With optB88-vdW+U, we obtain for CdMnS2 in Pmm2 (remark: not the ground state) a largest atomic spin magnetic moment of 4.599 μB.
With r2SCAN, we obtain for MnPdO$_{4}$ in No. 2 a largest atomic spin magnetic moment of 2.664 μB.
With M06-SX, we obtain for Rb$_{2}$MnI$_{4}$ in No. 139 ((001)-plane biaxial strain: -1.5%) a largest atomic spin magnetic moment of 4.565 μB.
Calculations on AgMnInTe$_{3}$ in No. 1 ((100)-plane biaxial strain: +3%) with r2SCANh yield a largest atomic spin magnetic moment of 4.447 μB.